Computed values

NbTaLi2O6 (R-3) was studied in SevenNet-l3i5+D3(BJ) (machine-learned potential), where its Voigt–Reuss–Hill shear modulus equals 82.41 GPa, its VRH-averaged elastic modulus E equals 207.2 GPa, its elastic stiffness constant C11 equals 246.6 GPa, its elastic stiffness constant C12 equals 64.00 GPa, its elastic stiffness constant C13 equals 103.5 GPa and its elastic stiffness constant C33 equals 246.9 GPa.

Within PBEsol, the PtSeTe (010) surface (Cm) (3.9 Å film) is found to have a nearest-neighbor distance averaged over all atoms of 2.452 Å, an extent of the slab's atomic coordinates along the surface normal of 3.470 Å and a shortest interatomic contact of 2.386 Å.

A neutral C interstitial in TiSiC2 (R3m) (28-atom cell, from the pure elements) was studied in LAK (remark: doubtful: it includes the strain energy of another functional's geometry), where its formation energy equals 3.13 eV.

Within r2SCAN, a Se atom occupying a N lattice site in Ga4PN3 (P-43m) (1 in 12) (remark: doubtful) is found to have a substitution energy E_sub of 0.27 eV.

Within SevenNet-0 (machine-learned potential), a Cr atom occupying a W lattice site (next to 6 Se) in WSeTe (P-6m2) (1 in 8) (remark: doubtful: it includes the strain energy of another functional's geometry) is found to have a substitution energy E_sub of 0.71 eV.

A neutral S interstitial in Mo2S3Se (P3m1) (24-atom cell, from the pure elements) was studied in LDA (remark: doubtful: it includes the strain energy of another functional's geometry), where its formation energy equals 2.18 eV.

Within TPSS, Al3P2As (Imm2) is found to have a computed lowest direct bandgap of 1.623 eV.

C substituting for N (next to 4 Nb and 2 Ta) in TaNbN2 (Pmm2) (6.25% C) was studied in PBEsol, where its length of lattice vector a equals 2.862 Å, its lattice parameter b equals 2.934 Å, its c lattice constant equals 5.088 Å, its doped-site bond distance d_avg, averaged over the 6 nearest neighbours equals 2.215 Å and its ΔV_atom/V_atom equals 0.277 %.

A B atom occupying a C lattice site (next to 5 Hf and 1 Ti) in TiHf2C3 (I4/mmm) (1 in 15) was studied in rev-vdW-DF2, where its DOS within ~0.4 eV of E_F equals 0.182 states/eV per atom.

the Cd2EuAs2 (0001) surface (P-3m1) (14.2 Å film) was studied in r2SCAN, where its maximum local spin moment equals 6.836 μB.

Within LDA, the Ta2ZrC3 (11-20) surface (P-3m1) (9.6 Å film) is found to have an electron work function of 4.00 eV.

ScNaRbCsF6 (F-43m) was studied in revPBE, where its V/N equals 18.3 Å^3/atom.